Computed values

We ran SevenNet-0 (machine-learned potential) on Nb5Sn3C in P63/mcm and found that its shear modulus (VRH average) is 22.61 GPa, its E_VRH is 63.95 GPa, its single-crystal elastic constant C11 is 152.1 GPa, its single-crystal elastic constant C12 is 132.2 GPa, its single-crystal elastic constant C13 is 95.70 GPa and its single-crystal elastic constant C33 is 171.1 GPa.

We ran rev-vdW-DF2 on LaZnGeI in R-3m and found that its average volume per atom is 29.1 Å^3/atom.

We ran rev-vdW-DF2 on Cu2MoCl6 in R-3 (+0.75% biaxial strain in the (0001) plane) and found that its net magnetic moment μ is 0.22 Bohr magnetons per atom.

When WFeNi6 in P4/mmm (at 5 GPa) is calculated with r2SCAN, the average volume per atom is 11.0 Å^3/atom.

When PbBrCl in Cmmm is calculated with LDA, the average volume per atom is 33.4 Å^3/atom.

When PtPdIn4 in P4/mmm (on the lattice of PtPdSn4) is calculated with PBEsol, the computed band gap is 0.00 eV.

We ran HSE06 on ordered Hf0.8Zr0.2Se1.6Te0.4 in P3m1 (at 6 GPa) and found that its computed band gap is 0.00 eV.

When Sr2AgHgBi2 in P3m1 (-1.5% biaxial strain in the (0001) plane) is calculated with r2SCAN, the D(E) averaged from about 0.4 eV below to about 0.4 eV above E_F is 0.215 states/eV per atom, the elastic strain energy is 4.108 meV/atom and the mean biaxial stress (tension positive) is -1.423 GPa.

When YScAl2N4 in I-4m2 is calculated with PET-MAD-S 1.6 (machine-learned potential), the average volume per atom is 10.9 Å^3/atom.

We ran r2SCAN on V6MoFe in P4/mmm (+1.6% biaxial strain in the (001) plane) and found that its D(E) averaged from about 0.2 eV below to about 0.2 eV above E_F is 1.020 states/eV per atom and its mean biaxial stress (tension positive) is 5.538 GPa.

When CrPSe3 in C2/m is calculated with rev-vdW-DF2, the ΔH_f is -0.23 eV atom⁻¹.

When Ga7As4Sb3 in R3 is calculated with PBEsol, the single-crystal elastic constant C33 is 123.5 GPa, the single-crystal elastic constant C44 is 32.94 GPa, the ν_VRH is 0.246, the empirically estimated Vickers hardness is 5.583 GPa, the longitudinal wave speed c_L in a polycrystal is 4.484 km/s and the transverse elastic wave velocity in the polycrystal is 2.601 km/s.